Calculations on the gas-phase reaction ZrCpI3 → ZrCpI2 + I with ωB97M-V//PBE0-D3(BJ) (remark: not checked against measurements) yield a bond dissociation enthalpy at 298 K of 293.4 kJ/mol, a Gibbs energy of reaction at 298 K and 1 bar of 254 kJ/mol, a Gibbs energy of reaction at 500 K and 1 bar of 226 kJ/mol and a Gibbs energy of reaction at 700 K and 1 bar of 198 kJ/mol.
With CCSD(T)//PBE0-D3(BJ), we obtain for the gas-phase reaction TaF4(NEtMe) → TaF3(NEtMe) + F a bond dissociation enthalpy at 298 K of 592.6 kJ/mol.
Calculations on the gas-phase reaction AlH2Cl → AlH2 + Cl with r²SCAN-D4//PBE0-D3(BJ) (remark: not checked against measurements) yield a bond dissociation enthalpy at 298 K of 494.3 kJ/mol.
Calculations on the gas-phase reaction SbH2F → SbH2 + F with PBE0-D3(BJ) yield a bond dissociation enthalpy at 298 K of 412.4 kJ/mol and a reaction entropy at 298 K and 1 bar of 126 J/(mol K).
Calculations on the gas-phase reaction BH2(OiPr) → BH(OiPr) + H with ωB97M(2)//PBE0-D3(BJ) (remark: not checked against measurements) yield a bond dissociation enthalpy at 298 K of 435.7 kJ/mol.
Calculations on the gas-phase reaction LaCp2(nPr) → LaCp2 + nPr with CCSD(T)//PBE0-D3(BJ) (remark: not checked against measurements; a large T1 diagnostic) yield a bond dissociation enthalpy at 298 K of 268.5 kJ/mol.
Calculations on the gas-phase reaction Ge(NEt2)4 → Ge(NEt2)3 + NEt2 with ωB97M-V//PBE0-D3(BJ) (remark: not checked against measurements) yield a bond dissociation enthalpy at 298 K of 309.5 kJ/mol, a Gibbs energy of reaction at 298 K and 1 bar of 240 kJ/mol, a Gibbs energy of reaction at 500 K and 1 bar of 193 kJ/mol and a Gibbs energy of reaction at 700 K and 1 bar of 147 kJ/mol.
With ωB97M(2)//PBE0-D3(BJ), we obtain for the gas-phase reaction WCp2H2 → WCp2H + H (remark: not checked against measurements) a bond dissociation enthalpy at 298 K of 318.4 kJ/mol.
With r²SCAN-D4//PBE0-D3(BJ), we obtain for the gas-phase reaction AsF3 → AsF2 + F a bond dissociation enthalpy at 298 K of 484.2 kJ/mol.
With ωB97M(2)//PBE0-D3(BJ), we obtain for the gas-phase reaction Ta(CF3)F4 → Ta(CF3)F3 + F a bond dissociation enthalpy at 298 K of 574.8 kJ/mol.
Calculations on the gas-phase reaction Hf(NMe2)2(OiPr)2 → Hf(NMe2)2(OiPr) + OiPr with r²SCAN-D4//PBE0-D3(BJ) (remark: not checked against measurements) yield a bond dissociation enthalpy at 298 K of 482.1 kJ/mol.
Calculations on the gas-phase reaction AlMe2(nPr) → AlMe2 + nPr with r²SCAN-D4//PBE0-D3(BJ) (remark: not checked against measurements) yield a bond dissociation enthalpy at 298 K of 296.1 kJ/mol.